DFT results

A C atom (bonded to 3 F and C; C-F 1.31 to 1.43 Å, C-C 1.54 Å) of intact adsorbed hexafluoroacetylacetone (enol) on bare monoclinic HfO2(001) (coverage 0.95 per nm²) was studied in r2SCAN on r2SCAN+rVV10 geometries (remark: the surface is metastable, as it has a lower form; at best metastable, as a reacted form is lower; a bond of the surface opens; less sure, as electrons probably drifted into a level that the hole pulls down), where its Bader charge of C (with the core hole, counting its charge) equals 0.89 e and its adsorbate's gain of Bader electrons with the core hole (which overstates the charge transfer) equals 0.25.